Computed values

Task: estimate the PBE0-D4//rev-vdW-DF2 result for solid Ti(C17H29)(C7H7) (C17H29 has SMILES CC(C)(C)c1cc(C(C)(C)C)[c-](C(C)(C)C)c1, C7H7 has SMILES C1=CC=C[CH-]C=C1) (molecular solid in P21/c, primitive cell of 4 formula units, assumed to pack like the corresponding zirconium compound) (remark: the same calculation in rev-vdW-DF2 missed its lab check on differences between like compounds).
Answer: static sublimation energy (no vibrations) 98.3 kJ/mol, sublimation enthalpy at 298 K (estimated as the static energy minus 2RT) 93.4 kJ/mol and D4 dispersion part of the static sublimation energy 124.2 kJ/mol

Q: What does PBE0-D4//rev-vdW-DF2 give for the sublimation Zr2(C6H15NSi)2(NMe2)4(s) → Zr2(C6H15NSi)2(NMe2)4(g) (C6H15NSi has SMILES CC[Si]([N-2])(CC)CC) (molecular solid in P21/c, primitive cell of 2 formula units, assumed to pack like the corresponding titanium compound) (remark: the same calculation in rev-vdW-DF2 missed its lab check on differences between like compounds)?
A: The static sublimation energy (no vibrations) is 119.0 kJ/mol, the sublimation enthalpy at 298 K is 117.2 kJ/mol and the D4 dispersion part of the static sublimation energy is 139.0 kJ/mol.

Q: What does r2SCAN+rVV10//rev-vdW-DF2 give for solid Y(hfac)3(C4H6N2)2 (C4H6N2 has SMILES Cn1ccnc1) (molecular crystal, C2/c, Z = 2 per primitive cell, hypothetical packing taken from the Dy analogue, ordered model of a disordered structure) (remark: the same calculation in rev-vdW-DF2 missed its lab check on differences between like compounds)?
A: The static sublimation energy (no vibrations) is 194.2 kJ/mol and the sublimation enthalpy at 298 K is 187.0 kJ/mol.

Task: estimate the r2SCAN-D4//rev-vdW-DF2 result for solid Fe(C13H19)2 (C13H19 has SMILES C=C(C)[CH-]C1=CCC2CC1C2(C)C) (molecular solid, SG P21, 2 f.u./primitive cell) (remark: the same calculation in rev-vdW-DF2 missed its lab check on differences between like compounds).
Answer: static sublimation energy (no vibrations) 113.3 kJ/mol, sublimation enthalpy at 298 K (estimated as the static energy minus 2RT) 108.3 kJ/mol and D4 dispersion part of the static sublimation energy 85.9 kJ/mol

Task: estimate the r2SCAN+rVV10//rev-vdW-DF2 result for solid Cr(C13H16)(CO)3 (C13H16 has SMILES C1=CC(Cc2ccccc2)CCC1) (molecular crystal, space group P21/c, 4 formula units per primitive cell) (remark: the same calculation in rev-vdW-DF2 missed its lab check on differences between like compounds).
Answer: static sublimation energy (no vibrations) 144.6 kJ/mol and sublimation enthalpy at 298 K (estimated as the static energy minus 2RT) 139.6 kJ/mol

Task: estimate the PBE0-D4//rev-vdW-DF2 result for the sublimation 1/2 Sr2(C9H19N4)4(s) → SrC18H38N8(g) (C9H19N4 has SMILES CC(=CC(C)=NN(C)C)[N-]N(C)C) (P21/c phase, molecular solid, 2 formula units in each primitive cell) (remark: the same calculation in rev-vdW-DF2 missed its lab check on differences between like compounds).
Answer: static sublimation energy (no vibrations) 141.7 kJ/mol and sublimation enthalpy at 298 K (estimated as the static energy minus 2RT) 136.8 kJ/mol

Q: What does rev-vdW-DF2 give for the sublimation Fe2(C9H20N3)2(hmds)2(s) → Fe2(C9H20N3)2(hmds)2(g) (C9H20N3 has SMILES CCN(CC)C(=[N-])N(CC)CC) (P-1 phase, molecular solid, 2 formula units in each primitive cell) (remark: this method missed its lab check on differences between like compounds; the crystal's bond lengths may be wrong, to judge by measurements; this functional's sublimation energies depend on the pseudopotentials)?
A: The static sublimation energy (no vibrations) is 191.8 kJ/mol, the sublimation enthalpy at 298 K (estimated as the static energy minus 2RT) is 186.8 kJ/mol, the energy to separate the crystal into unrelaxed molecules is 199.5 kJ/mol and the energy change of a free molecule on relaxing from its shape in the crystal is -7.7 kJ/mol.

Q: What does rev-vdW-DF2 give for the sublimation 1/2 Zr2(C12H22N2Si2)2(NMe2)4(s) → ZrC16H34N4Si2(g) (molecular crystal, space group C2/c, 2 formula units per primitive cell) (remark: this method missed its lab check on differences between like compounds; this functional's sublimation energies depend on the pseudopotentials)?
A: The static sublimation energy (no vibrations) is 169.7 kJ/mol and the sublimation enthalpy at 298 K (estimated as the static energy minus 2RT) is 164.8 kJ/mol.

Q: What does rev-vdW-DF2 give for solid Co(C9H18N)4 (C9H18N has SMILES CC(C)(C)C(=[N-])C(C)(C)C) (P-1 phase, molecular solid, 2 formula units in each primitive cell) (remark: this method missed its lab check on differences between like compounds; the functionals differ unusually, so an electronic state is unsure; this functional's sublimation energies depend on the pseudopotentials)?
A: The static sublimation energy (no vibrations) is 165.2 kJ/mol, the sublimation enthalpy at 298 K (estimated as the static energy minus 2RT) is 160.3 kJ/mol, the energy to separate the crystal into unrelaxed molecules is 176.9 kJ/mol and the energy change of a free molecule on relaxing from its shape in the crystal is -11.7 kJ/mol.

Q: What does r2SCAN+rVV10//rev-vdW-DF2 give for solid Fe(C9H15O2)3 (C9H15O2 has SMILES CCCCC(C(C)=O)=C(C)[O-]) (molecular crystal, space group P-1, 2 formula units per primitive cell, hypothetical packing copied from the Co analogue) (remark: the same calculation in rev-vdW-DF2 missed its lab check on differences between like compounds)?
A: The static sublimation energy (no vibrations) is 203.0 kJ/mol and the sublimation enthalpy at 298 K (estimated as the static energy minus 2RT) is 198.1 kJ/mol.